Calculated properties

| Compound | Symmetry | System | Method | Remark | Result |
|---|---|---|---|---|---|
| tetragonal CsCd$_4$P$_3$ | P4/mmm | P-site Ge (4-fold site), 1 out of 12 | DFT-r2SCAN | doubtful | total spin magnetic moment of the cell 0.407 μ_B; maximum site-projected spin moment 0.096 μ_B |
| triclinic Hf$_2$S$_2$SeTe | P1 | S-site P (site 2 of 4), 1 out of 8 | SOGGA11 | doubtful: it includes the strain energy of another functional's geometry | energy of substitution 2.51 eV |